First-principles data

We ran PBEsol on Al$_2$GaP$_2$As in No. 156 ((0001) in-plane biaxial strain of +1.5%) and found that its energy difference ΔE with respect to the unstrained lattice is 4.975 meV atom⁻¹ and its mean biaxial stress (tension positive) is 2.549 GPa.
We ran r2SCAN on t-HfO$_2$ ((110) in-plane biaxial strain of +1.5%) and found that its minimum optical phonon frequency ω$_{min}$ at the Γ point (imaginary modes negative) is 30.74 cm-1.
We ran LDA on Ag$_2$CuZr in No. 139 (remark: without LO-TO splitting) and found that its highest Γ-point phonon frequency is 229 cm-1.
When RhLi$_3$O$_4$ in No. 65 ((010) in-plane biaxial strain of +1%) is calculated with revPBE0, the net spin moment is 0.00 μ_B/atom.
When SrLiAs in No. 194 is calculated with PBEsol, the polycrystalline transverse sound velocity is 2.966 km s⁻¹ and the Debye characteristic temperature from elastic data is 341.2 K.
When Ca2ScWS3O3 in P1 is calculated with HSE06 (remark: doubtful: a missing or small moment may come from starting with too little spin, or none), the calculated VBM–CBM gap is 0.00 eV.
We ran HISS on InRh$_2$Ti in No. 225 and found that its DOS within ~0.2 eV of E$_F$ is 0.580 states/eV per atom and its average Fermi velocity is 3.901 10⁵ m/s.
When Au$_2$MgSrSi$_2$ in No. 164 is calculated with LDA, the DOS within ~0.2 eV of E$_F$ is 0.350 states/eV per atom.
We ran PET-MAD-S 1.6 (machine-learned potential) on Al$_3$TaTi$_2$ in No. 65 (remark: without LO-TO splitting) and found that its highest Γ-point phonon frequency is 319 cm-1.
When 2H-Si (uniaxial strain ∥ [0001]: -1%) is calculated with GFN1-xTB (tight binding), the calculated lowest direct bandgap is 0.841 eV. When unstrained Si (diamond, Fd-3m) is measured, the smallest direct gap is 3.4 eV (approximate).
When Ru$_2$Si in No. 189 (lattice fixed to that of Co$_2$Si) is calculated with revTPSS, the DOS within ~0.2 eV of E$_F$ is 0.554 states/eV per atom.
When Hf$_3$S$_4$Te$_2$ in No. 12 ((100) in-plane biaxial strain of +2%) is calculated with LDA, the calculated VBM–CBM gap is 0.00 eV.